Q: What does PET-MAD (a learned potential) give for a Σ17(530) grain boundary in copper containing an interstitial carbon impurity at site 1?
A: The segregation energy per defect is -0.57 eV, the boundary energy is 0.66 J/m² and the excess volume is 0.338 Å.

Q: What does r2SCAN (VASP, on a learned potential's structure, cutoff ev: 450, mesh ang: 32) give for a Σ9(221) boundary in copper with oxygen segregated to interstitial site 1?
A: The segregation energy per defect is -0.93 eV.

Q: What does HSE06 (our DFT code, on a learned potential's structure, coarse mesh) give for a Σ3 twist (110) grain boundary in Mo with O in hole 1?
A: The segregation energy per defect is -1.67 eV.